According to r2SCAN meta-GGA, BaMgPt2Si [I-4m2] has a phonon-limited basal-plane resistivity at 300 K of 30.65 uOhm cm, a phonon-induced electrical resistivity in the c direction at 300 K of 72.41 uOhm cm, a λe-ph of 0.699 and a mean free path of electrons at 300 K of 3.678 nm.
According to GGA-PBEsol, HfAgIn [P6_3/mmc] (in the HfPdIn lattice) has a phonon-limited basal-plane resistivity at 300 K of 58.78 uOhm cm, a phonon-induced electrical resistivity in the c direction at 300 K of 9.278 uOhm cm, a λe-ph of 0.459 and a mean free path of electrons at 300 K of 5.235 nm.
According to r2SCAN meta-GGA, TiVCSi [P-3m1] has a phonon-limited basal-plane resistivity at 300 K of 15.14 uOhm cm, a phonon-induced electrical resistivity in the c direction at 300 K of 38.64 uOhm cm, a λe-ph of 0.283 and a mean free path of electrons at 300 K of 8.427 nm.
At the r2SCAN meta-GGA level, SrCu2Ga3 [P6/mmm] shows a phonon-limited basal-plane resistivity at 300 K of 13.05 uOhm cm, a phonon-induced electrical resistivity in the c direction at 300 K of 9.943 uOhm cm, a λe-ph of 0.378 and a mean free path of electrons at 300 K of 11.67 nm.